DFT results

1. IrPtRh₄Ni₂Al₈ (Imm2, #44), -3% uniaxial strain along [001]: MACE-MPA-0 (machine-learned potential) average volume per atom 13.3 Å³/atom
2. In₅N₃P₂ (R3m, #160): vdW-DF average DOS within approximately ±0.2 eV of the Fermi level 0.074 states/eV per atom